DFT results

potassium hexachloromanganate(II) (Im-3m, #229), neutral Mn vacancy (V_Mn), 44-atom cell by mTASK → net spin moment of the cell 13 μB, largest spin moment on one atom 4.543 μB